r2SCAN meta-GGA predicts that B-site Zn in GaAl2BP4 [P3m1, trigonal] (1-in-4 replacement) has a cell parameter a of 3.733 Å, a unit-cell parameter c of 12.41 Å, an average distance from the dopant site to its 4 nearest neighbors of 2.394 Å and a relative variation of the volume per atom of 2.578 %.
r2SCAN meta-GGA predicts that hexagonal Hf2MnCo3 [P6_3/mmc, hexagonal] (remark: not the ground state) has a cell parameter a of 4.985 Å and a unit-cell parameter c of 7.833 Å.
r2SCAN meta-GGA gives W_V in trigonal Hf2VN3 [P-3m1, trigonal] (sublattice concentration 1/4) (remark: doubtful) a cell parameter a of 3.163 Å, a unit-cell parameter c of 7.471 Å, an average distance from the dopant site to its 6 nearest neighbors of 2.198 Å and a relative variation of the volume per atom of 0.878 %.
r2SCAN meta-GGA predicts that Bi substituting for Se in a sheet of ScAgP2Se6 (1 in 18) has a cell parameter a of 6.544 Å, a vertical height h between the lowest and highest atoms of 3.922 Å, a mean dopant–nearest-neighbour distance of 2.606 Å and a relative variation of the area per atom of 0.432 %.